At the PET-MAD-S 1.6 (machine-learned potential) level, MgB2GeN4 [I-42m, tetragonal] shows a volume of 8.5 Å³ per atom. At the N12-SX level, Ta2HgO6 [P42/mnm, tetragonal] shows a volume of 12.9 Å³ per atom. At the PET-OMAD-S (machine-learned potential) level, Al4NP2Sb [Ima2, orthorhombic] shows a volume of 19.2 Å³ per atom. According to vdW-DF, ordered Mo0.5W0.5O3 [P4mm, tetragonal] has a volume of 14.9 Å³ per atom. At the MACE-MPA-0+D3(BJ) (machine-learned potential) level, La2Te2S [R-3m] (+3% biaxial strain in the (0001) plane) shows a volume of 35.4 Å³ per atom. At the HSE06 level, NaIn2Br3 [C2/c] (C2 order with 56% unlike pairs) shows a volume of 34.2 Å³ per atom. At the PET-OMat-S (machine-learned potential) level, famatinite-type In0.75Ga0.25As [I-42m, tetragonal] shows a volume of 28.1 Å³ per atom. According to PBEsol, FeLuNS [P4/mmm, tetragonal] (remark: not the ground state) has a volume of 13.9 Å³ per atom.